First-principles data

We ran r²SCAN on ScNbGa (space group P4/nmm, No. 129) and found that its volume is 19.4 Å³/atom.

When La2SbTe (space group P4/mmm, No. 123) is calculated with r2SCAN+rVV10, the volume is 34.2 Å³/atom.

When Cs2AuH2 (space group Cmce) is calculated with r2SCAN+rVV10, the volume is 37.7 Å³/atom.

We ran r²SCAN on OsRh2Ir3 (space group Cmmm, No. 65) and found that its volume is 14.0 Å³/atom.